When MoO3 (Pnma) is measured, the highest zone-centre phonon is 996 cm⁻¹ (298 K, b_u Mo-O stretch, infrared). Within r2SCAN, MoO3 (space group Pna21) (remark: without LO-TO splitting) is found to have a highest optical phonon frequency at Γ of 1029 cm⁻¹. orthorhombic BaLaAgTeSe2 (space group Cmcm, orthorhombic) was studied in r²SCAN+rVV10 (remark: without LO-TO splitting), where its highest optical phonon frequency at Γ equals 169 cm⁻¹. 12R-Cs2NaFeF6 was studied in r²SCAN+U (remark: without LO-TO splitting), where its highest optical phonon frequency at Γ equals 513 cm⁻¹. Within r2SCAN, orthorhombic Mg2VN3 (space group Cmc2_1, orthorhombic) (remark: without LO-TO splitting) is found to have a highest optical phonon frequency at Γ of 871 cm⁻¹. AlAsO4 (space group I-4) was studied in r2SCAN (remark: without LO-TO splitting), where its highest optical phonon frequency at Γ equals 980 cm⁻¹. Within r2SCAN, tetragonal LuBiO4 (space group I4_1/a, tetragonal) (remark: has imaginary modes; without LO-TO splitting) is found to have a highest optical phonon frequency at Γ of 644 cm⁻¹. Within r²SCAN+rVV10, orthorhombic Ga2SnSe4 (space group Cccm, orthorhombic) (remark: has imaginary modes; without LO-TO splitting) is found to have a highest optical phonon frequency at Γ of 290 cm⁻¹. Within r2SCAN, monoclinic Sr4Sn4O11 (space group Pm, monoclinic) (remark: has imaginary modes; without LO-TO splitting) is found to have a highest optical phonon frequency at Γ of 743 cm⁻¹. tetragonal NaTbO2 (space group I4_1/amd, tetragonal) was studied in r2SCAN (remark: without LO-TO splitting), where its highest optical phonon frequency at Γ equals 420 cm⁻¹. monoclinic LiLuW2O8 (space group P2/c, monoclinic) was studied in r2SCAN (remark: without LO-TO splitting), where its highest optical phonon frequency at Γ equals 921 cm⁻¹. Within r2SCAN, orthorhombic KBaPO4 (potassium barium orthophosphate) (space group Pnma, orthorhombic) (remark: without LO-TO splitting) is found to have a highest optical phonon frequency at Γ of 1077 cm⁻¹. Within r²SCAN+U, huntite-type YFe3(BO3)4 (space group R32) (remark: has imaginary modes; without LO-TO splitting) is found to have a highest optical phonon frequency at Γ of 1293 cm⁻¹. monoclinic BaYBS4 (space group P2_1/m, monoclinic) was studied in r2SCAN (remark: has imaginary modes; without LO-TO splitting), where its highest optical phonon frequency at Γ equals 641 cm⁻¹. monoclinic CuPdF4 (space group P2_1/c, monoclinic) was studied in r2SCAN (remark: without LO-TO splitting), where its highest optical phonon frequency at Γ equals 554 cm⁻¹. Within r2SCAN, orthorhombic Y2RhSbO7 (space group Imma, orthorhombic) (remark: without LO-TO splitting) is found to have a highest optical phonon frequency at Γ of 773 cm⁻¹. TiMn2 Laves phase was studied in r2SCAN (remark: without LO-TO splitting), where its highest optical phonon frequency at Γ equals 375 cm⁻¹. triclinic CaMn2(P2O7)2 (space group P1, triclinic) was studied in r²SCAN+U (remark: without LO-TO splitting), where its highest optical phonon frequency at Γ equals 1260 cm⁻¹. When Cu3PS4 (Pmn21) is measured, the highest zone-centre phonon is 539 cm⁻¹ (298 K, A' mode, IR and Raman). Within r2SCAN, enargite-type copper(I) tetrathiophosphate (remark: without LO-TO splitting) is found to have a highest optical phonon frequency at Γ of 496 cm⁻¹. SrCaCu2O4 (space group I4/mmm) was studied in r2SCAN (remark: has imaginary modes; without LO-TO splitting), where its highest optical phonon frequency at Γ equals 553 cm⁻¹. hexagonal La3NiInS7 (space group P6_3, hexagonal) was studied in r2SCAN (remark: without LO-TO splitting), where its highest optical phonon frequency at Γ equals 355 cm⁻¹. Within r²SCAN+U+rVV10, triclinic MnInF3 (space group P-1, triclinic) (remark: without LO-TO splitting) is found to have a highest optical phonon frequency at Γ of 376 cm⁻¹. KOH·4H2O (space group P21/c) was studied in r²SCAN+rVV10 (remark: without LO-TO splitting), where its highest optical phonon frequency at Γ equals 3679 cm⁻¹. NASICON-type magnesium titanium phosphate was studied in r2SCAN (remark: without LO-TO splitting), where its highest optical phonon frequency at Γ equals 1264 cm⁻¹. monoclinic CaLaCrTaO6 (space group Pc, monoclinic) was studied in r²SCAN+U (remark: without LO-TO splitting), where its highest optical phonon frequency at Γ equals 761 cm⁻¹. Cs3ReO5 (space group Cmcm) was studied in r2SCAN (remark: without LO-TO splitting), where its highest optical phonon frequency at Γ equals 878 cm⁻¹. Within r2SCAN, cubic MgNi3C (space group Pm-3m, cubic) (remark: without LO-TO splitting) is found to have a highest optical phonon frequency at Γ of 573 cm⁻¹. tetragonal HgCd3Te4 (space group I-42m, tetragonal) was studied in r²SCAN+rVV10 (remark: without LO-TO splitting), where its highest optical phonon frequency at Γ equals 155 cm⁻¹. Within r2SCAN, V8C7 (space group P4332) (remark: without LO-TO splitting) is found to have a highest optical phonon frequency at Γ of 811 cm⁻¹. Ca3RuO6 (space group R-3) was studied in r2SCAN (remark: without LO-TO splitting), where its highest optical phonon frequency at Γ equals 710 cm⁻¹. Within r²SCAN+rVV10, orthorhombic Sr4N2Te (space group Cmcm, orthorhombic) (remark: has imaginary modes; without LO-TO splitting) is found to have a highest optical phonon frequency at Γ of 439 cm⁻¹. monoclinic Sc2RuSi2 (space group C2/m, monoclinic) was studied in r2SCAN (remark: without LO-TO splitting), where its highest optical phonon frequency at Γ equals 421 cm⁻¹. Within r²SCAN+U, elpasolite-type (NH4)2NaCrF6 (remark: has imaginary modes; without LO-TO splitting) is found to have a highest optical phonon frequency at Γ of 3491 cm⁻¹.